Simulation summary

* amorphous Ga-Zn oxide (Ga:Zn = 1:1), Zn atom (bonded to 3 O at 1.86 to 1.99 Å), defect-free, quenched sample 5: LAK on r²SCAN geometries (remark: such values missed their lab check; a learned potential made the glass) quadrupole coupling C_Q of ⁶⁷Zn 41.1 MHz
* In-Ga-Zn oxide (amorphous, 5:1:6 metal atomic ratio), Zn atom (bonded to 4 O at 1.92 to 2.25 Å), pristine, quenched model 7: LAK on r²SCAN geometries (remark: such values missed their lab check; a learned potential made the glass) quadrupole coupling C_Q of ⁶⁷Zn -32.8 MHz
* In-Ga-Zn oxide (amorphous, 2:1:2 metal atomic ratio), Zn atom (bonded to 4 O at 1.96 to 2.00 Å), pristine, quenched model 6: r²SCAN with semicore states (remark: such values missed their lab check; a learned potential made the glass) quadrupole coupling C_Q of ⁶⁷Zn 12.3 MHz
* indium zinc oxide (amorphous, 1 In per 5 Zn), Zn atom (bonded to 4 O; 3.78 Å from the defect) at an O vacancy holding one H (charge -1; as H on metal; the missing O was bonded to 1 In and 3 Zn; nearest metals Zn at 1.6 Å, Zn at 1.9 Å, In at 2.1 Å, Zn at 2.5 Å and Zn at 3.1 Å): LAK on r²SCAN geometries (remark: such values missed their lab check; a learned potential made the glass; it may ionize in a larger cell; metals trap two of the electrons, and in HSE06 such forms are almost never as stable as charge +1) quadrupole coupling C_Q of ⁶⁷Zn 16.8 MHz
* gallium zinc oxide (amorphous, 1 Ga per 2 Zn), Zn atom (bonded to 4 O; 2.09 Å from the defect) at an O vacancy (charge +2; the missing O was bonded to 2 Ga and 2 Zn; nearest metals Zn at 2.1 Å, Ga at 2.2 Å, Ga at 2.5 Å, Zn at 2.6 Å and Zn at 3.1 Å): LAK on r²SCAN geometries (remark: such values missed their lab check; a learned potential made the glass; includes a lasting rearrangement of the glass; the sign means little, as η is near 1) quadrupole coupling C_Q of ⁶⁷Zn -17.3 MHz
* gallium zinc oxide (amorphous, 1 Ga per 5 Zn), Zn atom (bonded to 3 O; to 5 O without the defect; 3.62 Å from the defect) at an O vacancy holding two H (charge +2; as one H on metal and a hydroxyl; the missing O was bonded to 2 Ga and 1 Zn; nearest metals Ga at 1.7 Å, Zn at 2.0 Å, Ga at 2.9 Å, Zn at 3.0 Å and Ga at 3.3 Å): HSE06 on r²SCAN geometries (remark: such values missed their lab check; a learned potential made the glass; the sign means little, as η is near 1) quadrupole coupling C_Q of ⁶⁷Zn -49.0 MHz
* In-Ga-Zn oxide (amorphous, 1:1:2 metal atomic ratio), Zn atom (bonded to 4 O; 3.43 Å from the defect) at an O vacancy with one H 3.1 Å away (charge -1; as H on metal; the missing O was bonded to 2 Ga and 1 Zn; the metals nearest to the vacant site are In at 1.8 Å, Zn at 2.1 Å, Ga at 2.7 Å, In at 3.0 Å and Ga at 3.1 Å): HSE06 on r²SCAN geometries (remark: such values missed their lab check; a learned potential made the glass; it may ionize in a larger cell; metals trap two of the electrons, and in HSE06 such forms are almost never as stable as charge +1; the sign means little, as η is near 1) quadrupole coupling C_Q of ⁶⁷Zn -16.5 MHz
* In-Ga-Zn oxide (amorphous, 1:3:6 metal atomic ratio), Zn atom (bonded to 4 O; 2.62 Å from the defect) at interstitial H (charge -1; as a hydroxyl; nearest metals Zn at 2.6 Å, Zn at 2.6 Å, Zn at 2.6 Å, Ga at 2.6 Å and Zn at 2.8 Å): HSE06 on r²SCAN geometries (remark: such values missed their lab check; a learned potential made the glass; it may ionize in a larger cell; metals trap two of the electrons, and in HSE06 such forms are almost never as stable as charge +1; includes a lasting rearrangement of the glass) quadrupole coupling C_Q of ⁶⁷Zn -20.0 MHz
* amorphous In-Zn oxide (In:Zn = 1:3), Zn atom (bonded to 4 O; 2.41 Å from the defect) at interstitial H (charge +1; as a hydroxyl; nearest metals Zn at 2.3 Å, Zn at 2.4 Å, In at 2.7 Å, Zn at 2.9 Å and Zn at 3.2 Å): r2SCAN (remark: such values missed their lab check; a learned potential made the glass; includes a lasting rearrangement of the glass) quadrupole coupling C_Q of ⁶⁷Zn 26.3 MHz, field-gradient asymmetry η 0.57
* amorphous InGaZnO4, Zn atom (bonded to 4 O; 3.39 Å from the defect) at an O vacancy with one H 3.5 Å away (charge -1; as H on metal; the missing O was bonded to 3 In and 1 Zn; the metals nearest to the vacant site are Zn at 1.5 Å, Zn at 1.7 Å, Zn at 1.8 Å, Zn at 2.4 Å and Zn at 3.2 Å): r2SCAN (remark: such values missed their lab check; a learned potential made the glass; metals trap two of the electrons, and in HSE06 such forms are almost never as stable as charge +1; includes a lasting rearrangement of the glass) quadrupole coupling C_Q of ⁶⁷Zn -19.2 MHz, field-gradient asymmetry η 0.88
* amorphous In-Ga-Zn oxide (In:Ga:Zn = 2:1:3), Zn atom (bonded to 4 O at 1.93 to 2.27 Å), defect-free, quenched sample 6: r²SCAN with semicore states (remark: such values missed their lab check; a learned potential made the glass) quadrupole coupling C_Q of ⁶⁷Zn 27.7 MHz
* indium zinc oxide (amorphous, 1 In per 2 Zn), Zn atom (bonded to 3 O; to 4 O without the defect; 1.70 Å from the defect) at an O vacancy (charge 0; the missing O was bonded to 4 Zn; nearest metals Zn at 1.4 Å, Zn at 1.6 Å, Zn at 1.7 Å, Zn at 2.3 Å and Zn at 3.1 Å): HSE06 on r²SCAN geometries (remark: such values missed their lab check; a learned potential made the glass) quadrupole coupling C_Q of ⁶⁷Zn 36.7 MHz
* amorphous In-Ga-Zn oxide (In:Ga:Zn = 1:2:1), Zn atom (bonded to 4 O; 3.34 Å from the defect) at an O vacancy holding two H (charge +2; as one H on metal and a hydroxyl; the missing O was bonded to 1 In, 1 Ga and 1 Zn; nearest metals Zn at 1.9 Å, Ga at 2.1 Å, In at 2.9 Å, Ga at 3.3 Å and Ga at 3.3 Å): r2SCAN (remark: such values missed their lab check; a learned potential made the glass) quadrupole coupling C_Q of ⁶⁷Zn -30.3 MHz, field-gradient asymmetry η 0.72
* In-Ga-Zn oxide (amorphous, 1:1:4 metal atomic ratio), Zn atom (bonded to 4 O; to 5 O without the defect; 2.37 Å from the defect) at an O vacancy with one H 3.8 Å away (charge -1; as H on metal; the missing O was bonded to 1 In, 1 Ga and 2 Zn; the metals nearest to the vacant site are Zn at 1.6 Å, In at 1.6 Å, Zn at 2.1 Å, Zn at 2.4 Å and Ga at 2.9 Å): HSE06 on r²SCAN geometries (remark: such values missed their lab check; a learned potential made the glass; it may ionize in a larger cell; metals trap two of the electrons, and in HSE06 such forms are almost never as stable as charge +1) quadrupole coupling C_Q of ⁶⁷Zn 20.8 MHz
* In-Ga-Zn oxide (amorphous, 4:2:3 metal atomic ratio), Zn atom (bonded to 4 O; 3.55 Å from the defect) at an O vacancy holding one H (charge -1; as H on metal; the missing O was bonded to 1 In, 1 Ga and 2 Zn; nearest metals Ga at 1.7 Å, Zn at 1.9 Å, Zn at 1.9 Å, In at 2.6 Å and Ga at 3.2 Å): LAK on r²SCAN geometries (remark: such values missed their lab check; a learned potential made the glass; metals trap two of the electrons, and in HSE06 such forms are almost never as stable as charge +1) quadrupole coupling C_Q of ⁶⁷Zn -26.3 MHz
* indium zinc oxide (amorphous, 2 In per 1 Zn), Zn atom (bonded to 4 O at 1.89 to 2.02 Å), pristine, quenched model 3: r²SCAN with semicore states (remark: such values missed their lab check; a learned potential made the glass) quadrupole coupling C_Q of ⁶⁷Zn 27.0 MHz